Calculated properties

| crystal | case | method | shortest distance from the molecule's C to the sheet's H [Å] | O-C bond length in the molecule [Å] | largest displacement of an atom of the sheet [Å] | net spin moment [μB] |
|---|---|---|---|---|---|---|
| one molecule of CO on a suspended single-layer h-BN nanosheet with a V6 pore (one hexagon removed) whose 6 edge atoms are each decorated with one H | in its physisorption well on the way in | r²SCAN+rVV10 | 3.06 | 1.136 | 0.22 | 0.00 |